DFT results

FeGa4 in Im-3m by r2SCAN → calculated band gap 0.0 eV
CoGeO4 in P-421m by r2SCAN → formation energy -1.4 eV/atom
silver mercury aluminum oxide AgHg$_{2}$AlO$_{4}$ in P$\bar{4}$2$_{1}$c by r²SCAN+rVV10 → formation energy -1.2 eV/atom
lead zirconium titanium oxide Pb$_{5}$ZrTi$_{4}$O$_{15}$ in Cmm2, (170)-oriented surface by r2SCAN → surface energy 0.8 J/m2
SrLa$_{15}$Ni$_{8}$O$_{24}$F$_{16}$ in P1 by r²SCAN+U → volume 13 Å³/atom
tungsten manganese silicide WMn$_{3}$Si$_{4}$ in R3 by r2SCAN → net magnetic moment 0.9 μB/atom
GeW2Si3O14 in P2 by HSE06 → calculated band gap 4.8 eV
ZrAsP in Pnma by r2SCAN → net magnetic moment 0.0 μB/atom